DFT results

We ran ωB97M-V without VV10//ωB97X-D3(BJ) on gaseous AlMe2(iPr) (name: isopropyldimethylaluminium) and found that its permanent dipole moment (PDM) is 0.20 D.
When trigonal SiO2 (P3121, no. 152) (α-quartz phase, tensile loading in the [0001] direction, remaining stresses relaxed to zero) is calculated with r2SCAN (remark: past the first instability in r2SCAN), the transverse strain along [2-1-10] at 47.5% tensile strain is -11.4 %.
We ran r2SCAN-D4//ωB97X-D3(BJ) on RuO2H2 → RuO2H + H (gas phase) (remark: not checked against measurements) and found that its BDE(0 K) is 3.02 eV.
We ran ωB97M-V/SMD//B3LYP-D4 on the aqueous cleavage of the Si-O bond of Si(CH2Cl)(OH)2-OSiH3 (a cluster model of a low-k film or a silane's monolayer) by acid hydrolysis with H3O⁺ (3 extra explicit H2O, [etchant] = 1 M, associative pathway) (remark: this method missed its lab check; probably too high, as the hydronium must stay beside the bond) and found that its electronic part (gas phase) of the Gibbs activation barrier at 25 °C is -15.5 kJ/mol, its continuum solvation correction ΔΔG_solv to the free-energy barrier at 25 °C is 42.2 kJ/mol, its ZPE correction to the activation free energy at 25 °C is 6.3 kJ/mol, its ΔH‡_thermal (25 °C, excl. ZPE) is -5.3 kJ/mol and its −TΔS contribution to ΔG‡ at 25 °C is 65.9 kJ/mol.
We ran r2SCAN+rVV10 on the reaction SiH2Cl2(g) → SiH2Cl* + Cl* (dissociative adsorption) at the two atoms of one dimer (bare Si and bare Si) on otherwise hydrogen-terminated silicon (001)-(2×1) with one germanium atom just below the adsorption site (surface supercell of 2.36 nm²) and found that its zero-point correction to E_a from the adsorbed state is -0.01 eV, its zero-point vibrational contribution to the energy of the activated complex, relative to the separated reactants is 0.00 eV, its zero-point vibrational contribution to ΔE_ads in the pre-reaction state is 0.01 eV and its ZPE correction to the reaction energy, separated reactants → product is 0.02 eV.
We ran r2SCAN on HSE06 geometries on the vacancy–H complex (Va_N–H_i) in beta-Si3N4 (P63/m, no. 176) (charge -1, spin 1/2, on the N site with 3 Si at a mean 1.74 Å, about C1 symmetry, nucleus: Si with 1 H at 1.71 Å and 3 N at 1.77 to 1.81 Å, 2.93 Å from the atom with the most spin) (remark: this charge is never the stable one) and found that its site spin magnetisation (Voronoi-cell integration) is 0.158 electrons.
We ran transition-state theory on rev-vdW-DF2//r2SCAN+rVV10 on the reaction [C5H14NSi]* + Ru(EtCp)2 → EtCp* + [C5H14NSi]Ru(EtCp)* (Ru(EtCp)2 = bis(ethylcyclopentadienyl)ruthenium) at a full inhibitor layer of (dimethylamino)trimethylsilane (bound by SiMe3(NMe2) → SiC5H14N* + ½ H2; 2.0 per nm²), less one molecule per cell, on bare Co(0001) (1.47 nm² cell, gas at 10 Pa) (remark: not checked against measurements; from a constrained structure, not a true saddle; with estimated vibrations) and found that its log10 of the rate constant from the adsorbed state in s⁻¹ at 250 °C is -24.5.
When an O atom (bonded to 2 In and 1 Ga; 3.18 Å from the defect) at an O vacancy holding two H (charge 0; as two H on metals; the missing O was bonded to 3 Zn; nearest metals Zn at 1.6 Å, Zn at 2.1 Å, Zn at 2.3 Å, Zn at 3.1 Å and In at 3.7 Å) in a-InGaZnO4 cooled at a rate of 270 × 10¹² K/s is calculated with HSE06 on r2SCAN geometries (remark: such values missed their lab check; a learned potential made the glass), the NQCC C_Q for ¹⁷O is 4.51 MHz.
We ran RPBE on the hcp Ru(0001)/7 F atoms per nm²/hcp Ru(0001) junction (bottom layer named first, in-plane close-packed directions parallel) (remark: the same calculation in r2SCAN missed its lab check; an idealized interface) and found that its work of separation W_sep at the weakest plane is 1.89 J/m2.
We ran PBE0-D3(BJ)/SMD//B3LYP-D4 with no outer waters on the aqueous conversion of [Cu(C2H5O7P2)(OH)(H2O)2]²⁻ (square pyramidal, doublet, ligand bound by 2 phosphoryl O, protonated at alcohol O and phosphoryl O) to [Cu(C2H5O7P2)(OH)(H2O)]²⁻ (seesaw, doublet, ligand bound by 2 phosphoryl O, protonated at alcohol O and phosphoryl O) (balanced by liquid water; ligand, in any protonation state: 1-hydroxyethane-1,1-diphosphonate) (remark: not checked against measurements) and found that its standard Gibbs free energy change at 25 °C is 2.1 kJ/mol.
When the gas-phase reaction Si(CH3)2(N(CH3)2)2 + SiH(OSiH3)3 → SiH(CH3)2(N(CH3)2) + Si(OSiH3)3(N(CH3)2) (second reactant: a molecular model of a hydride; surface modeled: silica) is calculated with ωB97M-V//ωB97X-D3(BJ) (remark: not checked against measurements), the ΔH_rxn at 298 K is -6.6 kJ/mol, the reaction Gibbs energy Δ_rG at 100 °C and 1 bar is -15.2 kJ/mol, the reaction Gibbs energy Δ_rG at 200 °C and 1 bar is -17.4 kJ/mol, the reaction Gibbs energy Δ_rG at 300 °C and 1 bar is -19.5 kJ/mol and the reaction Gibbs energy Δ_rG at 400 °C and 1 bar is -21.7 kJ/mol.
We ran vdW-DF2 on NH2 on the clean TiN(111) surface, Ti-terminated (intact molecule, surface coverage 1.08 nm^-2) (remark: the same calculation in r2SCAN+rVV10 missed its lab check) and found that its E_slab+ads − E_slab − E_ads,free is -4.09 eV.
We ran rev-vdW-DF2 on N(CH3)3 on the (111) surface of iridium and found that its smallest bond length between N of the adsorbate and Ir of the surface is 2.26 Å and its C–N bond length in the adsorbate is 1.49 Å.
We ran r2SCAN on Ca on Al's site in wurtzite AlN (P63mc) (in its lowest form at each charge) (remark: not checked against measurements) and found that its P_min (q = -1, E_F at VBM), lowest principal value of the elastic dipole tensor P_ij (P > 0 for expansion) is 7.6 eV, its elastic dipole tensor, middle principal component, q = -1, E_F at VBM, positive if the defect expands the lattice is 21.8 eV and its largest principal value of the elastic dipole tensor in charge state -1 with the Fermi level at the VBM (positive for lattice expansion) is 21.8 eV.
We ran ωB97M-V//r2SCAN+rVV10 on the reaction Hf(NEtMe)4 → Hf(NEtMe)3* + NEtMe* (Hf(NEtMe)4 = tetrakis(ethylmethylamido)hafnium) on bare amorphous Al2O3 substrate (supercell area of 1.11 nm²) (remark: not checked against measurements; one patch of a glass that a learned potential made) and found that its reaction energy from the separated reactants to the adsorbed products is -3.57 eV.
We ran RPBE on interstitial Cl in AuAl (P21/m) (cell with β = 92°) (remark: not checked against measurements; a host atom left its site as it relaxed; may depend on the cell's size) and found that its formation energy relative to the most stable Cl site in the extreme Au-rich limit, where a native defect has zero formation energy is 1.27 eV, its formation energy relative to the most stable Cl site in the extreme Al-rich limit, where a native defect has zero formation energy is 2.13 eV and its formation energy relative to the most stable Cl site, at the midpoint of the chemical potential range is 1.70 eV.
When a surface Si atom (bonded to 4 Ni and Si, and to F of the adsorbate; 0.1 Å above the adsorbate-free surface's top heavy atom) beside reacted HF (split into F (on Si) and H (on Si)) on bare NiSi(010), in the setting Pnma, whose b is the shortest axis (coverage 0.89 per nm²) is calculated with r2SCAN ΔSCF on r2SCAN+rVV10 geometries (remark: its lab check passed, but had no case like this; the thin slab distorts; the surface is metastable, as it has a lower form; other products may be lower), the silicon 2p3/2 electron binding energy below the Fermi level after calibration against a single experimental peak is 100.06 eV, the ΔE_B(Si 2p3/2) relative to the substrate line is 0.49 eV, the Si 2p3/2 XPS shift due to initial-state effects, measured from the substrate's own peak is 0.20 eV and the final-state contribution to the Si 2p3/2 core-level shift relative to the substrate peak is 0.29 eV.
We ran RPBE//PBE0-D3(BJ) on the gas-phase reaction CH3NCHC(CH2)OH → CH2CCHNCH2 + H2O (remark: the same calculation in ωB97M-V missed its lab check on main-group barriers) and found that its Eyring activation enthalpy at 298 K (single step) is 313.9 kJ/mol.
When an ordered monolayer of the phosphonic acid C12H11O3P (R-PO(OH)2 → RPO3H* + ½ H2, R = biphenyl-4-yl) on (110) face of bare tungsten (grafting density 4.04 molecules/nm², 2 per simulation cell) is calculated with optB88-vdW on rev-vdW-DF2 geometries (remark: not checked against measurements; noisy by about 0.05 eV), the φ (uncoated substrate) is 5.07 eV.
When gaseous RuMe4⁻ (anion of: tetramethylruthenium) is calculated with ωB97M-V//ωB97X-D3(BJ), the spin multiplicity of the ground state is 2.
When tetragonal TaNi3 (r2SCAN lattice parameters and atomic positions) is calculated with LAK, the ρλ along the a axis at constant λ is 13.7 ×10⁻¹⁶ Ω m², the product of bulk resistivity and electron mean free path for current along c, with constant mean free path is 13.3 ×10⁻¹⁶ Ω m² and the ρλ product (constant mean free path, from the direction-averaged conductivity) is 13.6 ×10⁻¹⁶ Ω m².
We ran r2SCAN+rVV10//rev-vdW-DF2 on SiH3SiH2SiH2 adsorbed on (112)-oriented, Si-terminated tetragonal MoSi2 after predeposition of 16.9 Si atoms per nm² (A = 1.24 nm²) (remark: the same calculation in rev-vdW-DF2 missed its lab check on clean surfaces; the surface itself rearranges; the layer rearranges into a lower form than its reference; the layer has a lower arrangement that the search missed) and found that its formation energy (reference species: SiH4(g), H2(g)) is -1.14 eV and its adsorption energy relative to that on the clean surface (positive = destabilized) is -0.09 eV.
When a B-on-C substitution (B_C) in rock-salt TiC is calculated with PBEsol (remark: not checked against measurements), the ΔE^f (hydrostatic, ΔV/V_0 = -1.5%) is 56 meV, the ΔE^f (hydrostatic, ΔV/V_0 = +1.5%) is -56 meV, the E_f(ε) − E_f(0) for biaxial strain ε = -2% in the (001) plane is 121 meV, the E_f(ε) − E_f(0) for biaxial strain ε = +2% in the (001) plane is -113 meV, the strain-induced shift in formation energy, uniaxial stress along [100], ε = -1% is 24 meV and the strain-induced shift in formation energy, uniaxial stress along [100], ε = +1% is -23 meV.
When a Nb-on-Cu substitution (Nb_Cu) in θ-CuAl2 (I4/mcm, no. 140) is calculated with r2SCAN (remark: not checked against measurements), the algebraically smallest eigenvalue of P_ij, the elastic dipole tensor (positive if the crystal expands) is 10.0 eV, the intermediate eigenvalue of the elastic dipole tensor (positive for lattice expansion) is 10.0 eV and the maximum eigenvalue of the elastic dipole tensor P_ij (positive = expansive) is 11.7 eV.